Simulation summary

When Rb2MgZn2S4 (C2/m, No. 12) is calculated with revM11, the calculated smallest direct gap is 8.583 eV.
When Zr2Nb3CrN6 (P3m1, No. 156) is calculated with DFT (PBEsol), the mean atomic volume is 10.5 Å³/atom.
When AgNbWO6 (P-421m, No. 113) is calculated with r2SCAN meta-GGA, the mean atomic volume is 12.9 Å³/atom.
When LaYFe2CSi2 (Cm) (-2.4% uniaxial strain along [010]) is calculated with HSE03, the average DOS within approximately ±0.2 eV of the Fermi level is 0.304 states/eV per atom, the total energy per atom referenced to zero strain is 6.451 meV atom⁻¹ and the uniaxial stress (+ tensile, − compressive) is -5.059 GPa.
We ran PET-OMAD-S (machine-learned potential) on La3Rh4Ge4 (Immm, No. 71) and found that its mean atomic volume is 19.8 Å³/atom.
We ran PET-OMat-S (machine-learned potential) on L21 Co2FeAl (+2.4% biaxial strain in the (110) plane, other dimensions held) and found that its total energy per atom referenced to zero strain is 18.54 meV atom⁻¹ and its mean in-plane normal stress in the tension-positive convention is 10.11 GPa.
When ordered NbPdSi0.75Ge0.25 (Pm, No. 6) (-1.2% uniaxial strain along [010]) is calculated with r2SCAN meta-GGA, the longest Pd–neighbour distance in the first coordination sphere is 3.140 Å and the mean lateral strain ε_lat is 0.505 %.
When ordered Cd0.2Zn0.8Se0.8Te0.2 (R3m, No. 160) (-1% biaxial strain in the (0001) plane) is calculated with DFT (PBEsol), the mean atomic volume is 24.2 Å³/atom.
When Pb2NbIrO6 (Fm-3m, No. 225) is calculated with PBEsol+DMFT, the largest long-lived d-shell local moment in the paramagnetic state is 0.000 μB and the maximum instantaneous local moment of a d shell is 1.419 μB.
When GeCl3 (R-3, No. 148) (at 4 GPa) is calculated with r2SCAN+D3(BJ), the lowest photon energy hν with α ≥ 10 μm⁻¹ is 4.102 eV, the reflectance (589 nm) is 11.38 %, the refractive index at 589 nm is 2.018, the extinction coefficient at 589 nm is 0.000, the refractive index at 193 nm is 2.008 and the extinction coefficient at 193 nm is 0.903.
We ran r2SCAN meta-GGA on ReNiSn (P-42m, No. 111) and found that its ΔH_f is 0.51 eV atom⁻¹.
We ran r2SCAN meta-GGA on NaHSe (P21/m, No. 11) and found that its elastic-constant Debye temperature T_D is 219.4 K.